Computed values

crystal	symmetry	system	method	remark	result
θ-aluminum oxide	C2/m	Hf_Al–V_Al complex, charge-state-specific ground-state geometry	HSE06	the spin is unsure; the supercell may bias an open shell's anisotropy; its two charges lie on unlike sites or axes; not checked against measurements	thermodynamic transition level ε(0/-1) relative to the valence band maximum at a hydrostatic volumetric strain of -1.5% 1.312 eV; thermodynamic transition level ε(0/-1) relative to the valence band maximum at a hydrostatic volumetric strain of +1.5% 1.273 eV; ε(0/-1) − E_VBM at -2% biaxial (001) strain 1.011 eV; ε(0/-1) − E_VBM at +2% biaxial (001) strain 1.631 eV; ε(0/-1) − E_VBM under [100] uniaxial stress at -1% strain 1.184 eV; ε(0/-1) − E_VBM under [100] uniaxial stress at +1% strain 1.404 eV
4H-silicon carbide	-	P_Si–N_i complex, charge-state-specific ground-state geometry	HSE06	its two charges lie on unlike sites or axes; not checked against measurements	thermodynamic transition level ε(+1/0) relative to the valence band maximum at a hydrostatic volumetric strain of -1.5% 1.449 eV; thermodynamic transition level ε(+1/0) relative to the valence band maximum at a hydrostatic volumetric strain of +1.5% 1.475 eV; ε(+1/0) − E_VBM at -2% biaxial (001) strain 1.544 eV; ε(+1/0) − E_VBM at +2% biaxial (001) strain 1.226 eV; ε(+1/0) − E_VBM for the lowest-energy orientation under [100] uniaxial stress at -1% strain 1.371 eV; ε(+1/0) − E_VBM for the lowest-energy orientation under [100] uniaxial stress at +1% strain 1.384 eV